First-principles data

At the PET-OMAD-S (machine-learned potential) level, ordered Cd0.5Zn0.5S in No. 115 shows an E_form of -0.72 eV/atom. According to DFT (PBEsol), FeMo in No. 67 (+2% [100] uniaxial strain, lateral dimensions fixed) has an electronic density of states near the Fermi level (within about 0.2 eV) of 0.760 states/eV per atom, a spin polarization near the Fermi level of -2.02 %, a largest local spin magnetic moment μ_spin of 2.250 μ_B, a strain energy of 5.443 meV per atom and an applied uniaxial stress (σ > 0 for tension) of 6.824 GPa. According to DFT (PBEsol), GeSi5C6 in P3m1 has a me* of 0.43 m_0. According to HSE06 hybrid DFT, ordered Hf0.5Zr0.5S2 in No. 119 has a theoretical VBM–CBM gap of 1.04 eV. According to r2SCAN meta-GGA, TiZrSr2O6 in No. 225 (biaxially strained by +1% in the (111) plane) (remark: doubtful) has a hole effective mass (harmonic mean over directions) of 1.255 m_0. At the MACE-MPA-0 (machine-learned potential) level, phi-AgIn2 in I4/mcm (+1.2% biaxial strain in the (100) plane) shows a strain energy of 0.981 meV per atom and an average in-plane stress (tensile positive) of 0.547 GPa. At the PET-OMAD-S (machine-learned potential) level, Nb2TaC3 in No. 164 shows a bulk modulus of 282 GPa. At the MACE-MPA-0 (machine-learned potential) level, Pb4FeMn in No. 97 shows a mean atomic volume of 23.5 Å3/atom. At the DFT (PBEsol) level, Al2PBi in No. 156 (remark: without LO-TO splitting) shows a highest phonon wavenumber at q = 0 (without LO–TO splitting) of 414 cm^-1. In experiments on AlRu (B2, Pm-3m) at ambient pressure, the melting point is 2333 K. At the r2SCAN meta-GGA level, B2 AlRu in No. 221 (at 2 GPa) shows an electronic density of states near the Fermi level (within about 0.2 eV) of 0.753 states/eV per atom, an average vF of 5.829 10⁵ m/s and a melting temperature of 2727 K. At the MACE-MPA-0+D3(BJ) (machine-learned potential) level, Zn3CaO4 in No. 25 shows a polycrystalline shear modulus in the Voigt-Reuss-Hill approximation of 26.09 GPa, an E_Hill of 72.58 GPa, a highest phonon frequency at q = 0 for the cell used in the calculation of 516.0 cm^-1, a relative energy E_rel (reference: I-42m ordering) of 11.61 meV per atom, a ν_VRH of 0.391 and a longitudinal sound velocity vl (polycrystalline) of 5.570 km s⁻¹. According to DFT (PBEsol), a sheet of SnPbO2 (uniaxial strain of -1.5% parallel to the shortest primitive vector) has a strain energy of -0.071 meV per atom and a uniaxial stress (tension positive) of 0.033 N/m.